First-principles data

- amorphous In-Ga oxide (In:Ga = 1:2), O atom (of those within 4 Å) whose 1s level changes most at an O vacancy holding one H (charge +1): HSE06 on r2SCAN geometries (remark: such values missed their lab check; a learned potential made the glass; some sites aren't minima in HSE06; some sites include a lasting rearrangement of the glass) average magnitude of C_Q = e²qQ/h for ¹⁷O over the 3 sites with a bonding environment of 2 In and 2 Ga 2.44 MHz, average magnitude of C_Q = e²qQ/h for ¹⁷O over the 11 sites with a bonding environment of 1 In and 2 Ga 5.33 MHz
- amorphous In-Ga-Zn oxide (In:Ga:Zn = 10:1:1), O atom (of those within 4 Å) whose 1s level changes most at interstitial H (charge -1): LAK on r2SCAN geometries (remark: such values missed their lab check; a learned potential made the glass; some sites aren't minima in HSE06; some sites include a lasting rearrangement of the glass; most sites probably have a lower form) average absolute ¹⁷O quadrupole coupling constant C_Q for 28 sites 3.17 MHz, ¹⁷O C_Q magnitude (min of 28 sites) 0.89 MHz, largest absolute ¹⁷O NQCC (C_Q) of 28 oxygen sites 5.15 MHz, ¹⁷O NQCC (C_Q) magnitude scatter (1σ, N = 28 sites) 1.26 MHz, mean abs(C_Q) of ¹⁷O over 10 sites coordinated by 3 In 3.95 MHz, average magnitude of C_Q = e²qQ/h for ¹⁷O over the 6 sites with a bonding environment of 3 In and 1 Ga 2.65 MHz
- amorphous oxide of In and Ga in the atomic ratio 1:5, hydroxyl's O at interstitial H (charge -1; with two electrons trapped on metals): LAK on r2SCAN geometries (remark: such values missed their lab check; a learned potential made the glass; some sites may ionize in a larger cell; some sites aren't minima in HSE06; most sites include a lasting rearrangement of the glass; most sites are probably less stable than at charge +1) average magnitude of C_Q = e²qQ/h for ¹⁷O over the 12 sites with a bonding environment of 1 In and 1 Ga 6.29 MHz, average magnitude of C_Q = e²qQ/h for ¹⁷O over the 3 sites with a bonding environment of 1 In and 2 Ga 6.66 MHz
- amorphous 2:1:3 indium-gallium-zinc oxide, O atom (of those within 4 Å) whose 1s level changes most at an O vacancy holding one H (charge +1): r2SCAN meta-GGA (remark: such values missed their lab check; a learned potential made the glass; some sites include a lasting rearrangement of the glass) average absolute ¹⁷O quadrupole coupling constant C_Q for 21 sites 2.79 MHz, ¹⁷O C_Q magnitude (min of 21 sites) 0.88 MHz, largest absolute ¹⁷O NQCC (C_Q) of 21 oxygen sites 5.61 MHz, ¹⁷O NQCC (C_Q) magnitude scatter (1σ, N = 21 sites) 1.34 MHz
- amorphous 5:1:6 indium-gallium-zinc oxide, O atom (of those within 4 Å) whose 1s level changes most at interstitial H (charge -1): r2SCAN meta-GGA (remark: such values missed their lab check; a learned potential made the glass; some sites include a lasting rearrangement of the glass; most sites probably have a lower form) average absolute ¹⁷O quadrupole coupling constant C_Q for 28 sites 3.19 MHz, ¹⁷O C_Q magnitude (min of 28 sites) 1.14 MHz, largest absolute ¹⁷O NQCC (C_Q) of 28 oxygen sites 5.50 MHz, ¹⁷O NQCC (C_Q) magnitude scatter (1σ, N = 28 sites) 1.16 MHz, average magnitude of C_Q = e²qQ/h for ¹⁷O over the 5 sites with a bonding environment of 1 In and 3 Zn 2.59 MHz
- amorphous 1:1:4 indium-gallium-zinc oxide, O atom (of those within 4 Å) whose 1s level changes most at interstitial H (charge -1): HSE06 on r2SCAN geometries (remark: such values missed their lab check; a learned potential made the glass; some sites include a lasting rearrangement of the glass; most sites probably have a lower form) average absolute ¹⁷O quadrupole coupling constant C_Q for 24 sites 3.50 MHz, ¹⁷O C_Q magnitude (min of 24 sites) 0.96 MHz, largest absolute ¹⁷O NQCC (C_Q) of 24 oxygen sites 5.08 MHz, ¹⁷O NQCC (C_Q) magnitude scatter (1σ, N = 24 sites) 1.14 MHz, average magnitude of C_Q = e²qQ/h for ¹⁷O over the 3 sites with a bonding environment of 1 Ga and 3 Zn 2.66 MHz, average of abs(C_Q) for oxygen-17 over the 3 sites where it is bound to 1 In, 1 Ga and 1 Zn 4.66 MHz
- amorphous oxide of Ga and Zn in the atomic ratio 2:1, hydroxyl's O at interstitial H (charge -1; with two electrons trapped on metals): r2SCAN meta-GGA (remark: such values missed their lab check; a learned potential made the glass; some sites may ionize in a larger cell; some sites aren't minima in HSE06; most sites include a lasting rearrangement of the glass) average absolute ¹⁷O quadrupole coupling constant C_Q for 34 sites 5.81 MHz, ¹⁷O C_Q magnitude (min of 34 sites) 2.80 MHz, largest absolute ¹⁷O NQCC (C_Q) of 34 oxygen sites 7.59 MHz, ¹⁷O NQCC (C_Q) magnitude scatter (1σ, N = 34 sites) 1.18 MHz, mean abs(C_Q) of ¹⁷O over 9 sites coordinated by 2 Ga 6.53 MHz, average magnitude of C_Q = e²qQ/h for ¹⁷O over the 7 sites with a bonding environment of 1 Ga and 1 Zn 6.51 MHz
- amorphous 5:1:3 indium-gallium-zinc oxide, O atom (of those within 4 Å) whose 1s level changes most at interstitial H (charge -1): HSE06 on r2SCAN geometries (remark: such values missed their lab check; a learned potential made the glass; some sites include a lasting rearrangement of the glass; most sites probably have a lower form) average absolute ¹⁷O quadrupole coupling constant C_Q for 24 sites 3.40 MHz, ¹⁷O C_Q magnitude (min of 24 sites) 0.91 MHz, largest absolute ¹⁷O NQCC (C_Q) of 24 oxygen sites 5.95 MHz, ¹⁷O NQCC (C_Q) magnitude scatter (1σ, N = 24 sites) 1.53 MHz, average magnitude of C_Q = e²qQ/h for ¹⁷O over the 3 sites with a bonding environment of 2 In and 1 Zn 4.86 MHz, average magnitude of C_Q = e²qQ/h for ¹⁷O over the 5 sites with a bonding environment of 2 In and 2 Zn 2.43 MHz